Calculated properties

N on O's site in amorphous In-Ga-Zn oxide (In:Ga:Zn = 4:2:3), at an O site originally bonded to Ga at 1.85 Å, Zn at 1.87 Å, In at 2.14 Å
functional: HSE06 hybrid DFT
remark: a learned potential made the glass; not checked against measurements, and a related check on crystals missed; a single hole may be bound too weakly; one site in one model
transition level below conduction band (+1/0): 0.79 eV
transition level below conduction band (0/-1): 0.63 eV
transition level above valence band (+1/0): 1.32 eV
transition level above valence band (0/-1): 1.48 eV

N on O's site in amorphous Ga-Zn oxide (Ga:Zn = 2:1), at an O site originally bonded to Ga at 1.83 Å, Ga at 1.94 Å, Zn at 2.09 Å
functional: HISS
remark: a learned potential made the glass; not checked against measurements, and a related check on crystals missed; one site in one model; includes a lasting rearrangement of the glass
transition level below conduction band (+1/-1): 2.06 eV
transition level above valence band (+1/-1): 2.19 eV

interstitial O in amorphous In-Ga-Zn-O with an In:Ga:Zn atomic ratio of 3:1:1, at a site where it rests at charge 0 as a peroxide ion, with O bonded to In at 2.16 Å, In at 2.26 Å, In at 2.42 Å, and O bonded to In at 2.23 Å, In at 2.30 Å, In at 2.35 Å
functional: HISS
remark: a learned potential made the glass; not checked against measurements, and a related check on crystals missed; a single hole may be bound too weakly; one site in one model
transition level below conduction band (0/-1): 0.43 eV
transition level below conduction band (-1/-2): 1.24 eV
transition level above valence band (0/-1): 2.80 eV
transition level above valence band (-1/-2): 1.98 eV

substitutional Cl on the O site in amorphous In-Ga-O (In:Ga = 1:5), O site, first coordination shell in the undefected structure: 2 Ga (1.85, 1.86 Å) + 1 In (2.18 Å)
functional: HSE06 (relaxed in HSE06)
remark: a learned potential made the glass; not checked against measurements; one site in one model; includes a lasting rearrangement of the glass
transition level below conduction band (+1/-1): -0.52 eV